| Crystal | Symmetry | Case | Theory | Remark | Result | measured |
|---|---|---|---|---|---|---|
| Ta2MoCo | Fm-3m, no. 225 | - | revPBE | - | density of states N(E) averaged over approximately E_F ± 0.4 eV 0.682 states/eV per atom; spin polarization ratio near the Fermi energy 32.64 %; maximum spin magnetic moment on a single atom 1.003 Bohr magnetons | - |
| MoWGe2Si2 | Amm2 | 1 + 1 superlattice | PBEsol | - | density of states N(E) averaged over approximately E_F ± 0.4 eV 0.178 states/eV per atom | - |
| PdAuCu2Sn4 | Pmm2, no. 25 | 2 + 2 superlattice | PBE | - | density of states N(E) averaged over approximately E_F ± 0.4 eV 0.379 states/eV per atom | - |
| Ta2Nb2CN2 | I-4m2, no. 119 | 1 + 1 superlattice | PBE | - | density of states N(E) averaged over approximately E_F ± 0.4 eV 0.436 states/eV per atom | - |
| Hf2S2TeSe | P3m1 | 3 + 3 superlattice | PBE+D3(BJ) | - | density of states N(E) averaged over approximately E_F ± 0.4 eV 0.165 states/eV per atom | - |
| MnCoP4 | P2/m | - | LDA (VWN) | - | density of states N(E) averaged over approximately E_F ± 0.4 eV 0.432 states/eV per atom; maximum spin magnetic moment on a single atom 0.000 Bohr magnetons | - |
| TaNbW2S4Se4 | Pm, no. 6 | 2 + 2 superlattice | PBE+D3(BJ) | - | density of states N(E) averaged over approximately E_F ± 0.4 eV 0.449 states/eV per atom | - |
| Ta2SnPbS4 | P-3m1, no. 164 | 1 + 1 superlattice | RPBE | - | density of states N(E) averaged over approximately E_F ± 0.4 eV 0.299 states/eV per atom | - |
| TaNbSeSTe2 | P3m1, no. 156 | 1 + 1 superlattice | rSCAN | doubtful: the average over energy may be far from the value at the Fermi level itself, and can even change the other way | density of states N(E) averaged over approximately E_F ± 0.4 eV 0.694 states/eV per atom | - |
| HfZrCN | Pm | 2 + 2 superlattice | PBE | doubtful: the k-mesh, or the interpolation on it, may be too coarse | density of states N(E) averaged over approximately E_F ± 0.4 eV 0.267 states/eV per atom | - |
| TaW3 | R-3m | - | PBE | - | density of states N(E) averaged over approximately E_F ± 0.4 eV 0.411 states/eV per atom | - |
| Ir2Cu3Ni3 | P2/m, no. 10 | 3 + 3 superlattice | r²SCAN+rVV10 | - | density of states N(E) averaged over approximately E_F ± 0.4 eV 0.868 states/eV per atom; spin polarization ratio near the Fermi energy -39.52 %; maximum spin magnetic moment on a single atom 0.886 Bohr magnetons | - |
| CoNi3Al4Si4 | Cm | 2 + 2 superlattice | r2SCAN | - | density of states N(E) averaged over approximately E_F ± 0.4 eV 0.363 states/eV per atom | - |
| CdSe | Fm-3m, no. 225 | - | PBE | doubtful | density of states N(E) averaged over approximately E_F ± 0.4 eV 0.175 states/eV per atom | - |
| Ni3Sn2Bi2 | Cm, no. 8 | - | r2SCAN | - | density of states N(E) averaged over approximately E_F ± 0.4 eV 0.438 states/eV per atom | - |
| PdCuSnBi | P3m1, no. 156 | - | r²SCAN+rVV10 | - | density of states N(E) averaged over approximately E_F ± 0.4 eV 0.371 states/eV per atom | - |
| MoGeSi | I4mm, no. 107 | - | PBEsol | - | density of states N(E) averaged over approximately E_F ± 0.4 eV 0.179 states/eV per atom | - |
| TiNbRe2 | C2/m, no. 12 | - | PBEsol | - | density of states N(E) averaged over approximately E_F ± 0.4 eV 0.617 states/eV per atom | - |
| Li4In2SbAs | Pmma | 2 + 2 superlattice | PBEsol | doubtful | density of states N(E) averaged over approximately E_F ± 0.4 eV 0.314 states/eV per atom | - |
| Pd2SnPtTe4 | Pm, no. 6 | 1 + 1 superlattice | PBEsol | - | density of states N(E) averaged over approximately E_F ± 0.4 eV 0.514 states/eV per atom | - |
| Fe3Ni | P4/mmm, no. 123 | - | PBEsol | - | density of states N(E) averaged over approximately E_F ± 0.4 eV 1.097 states/eV per atom; spin polarization ratio near the Fermi energy -47.04 %; maximum spin magnetic moment on a single atom 2.592 Bohr magnetons | - |
| TaMoSe2S2 | P3m1, no. 156 | 4 + 4 superlattice | optB88-vdW | - | density of states N(E) averaged over approximately E_F ± 0.4 eV 0.371 states/eV per atom | - |
| HfTiCN | Pm, no. 6 | 2 + 2 superlattice | LDA | - | density of states N(E) averaged over approximately E_F ± 0.4 eV 0.325 states/eV per atom | - |
| LaNi2Ge2 | I4/mmm, no. 139 | - | LDA+SOC | - | density of states N(E) averaged over approximately E_F ± 0.4 eV 0.775 states/eV per atom | - |
| WAlB | Cmcm, no. 63 | - | PBE | - | density of states N(E) averaged over approximately E_F ± 0.4 eV 0.210 states/eV per atom | - |
| Ti2TaNbCu4 | P4/mmm | - | PBEsol | doubtful | density of states N(E) averaged over approximately E_F ± 0.4 eV 1.005 states/eV per atom | - |
| rhombohedral BiFeO3 | - | - | PBE | not the ground state | density of states N(E) averaged over approximately E_F ± 0.4 eV 0.548 states/eV per atom; spin polarization ratio near the Fermi energy -48.66 %; maximum spin magnetic moment on a single atom 3.371 Bohr magnetons | ordered moment = 3.8 μB (for Fe, approximate) |
| MoSiC2 | P63mc, no. 186 | - | r2SCAN | - | density of states N(E) averaged over approximately E_F ± 0.4 eV 0.424 states/eV per atom | - |
| Si3GeSn2 | Cm, no. 8 | - | revPBE | - | density of states N(E) averaged over approximately E_F ± 0.4 eV 0.114 states/eV per atom | - |
| ZrSnS2SeTe | P3m1 | 2 + 2 superlattice | optB88-vdW | - | density of states N(E) averaged over approximately E_F ± 0.4 eV 0.224 states/eV per atom | - |
| Nb2TiMoN4 | P-3m1, no. 164 | 1 + 1 superlattice | PBE | - | density of states N(E) averaged over approximately E_F ± 0.4 eV 0.485 states/eV per atom | - |
| Hf2ZrCBN | Pm | 1 + 1 superlattice | PBE | - | density of states N(E) averaged over approximately E_F ± 0.4 eV 0.182 states/eV per atom | - |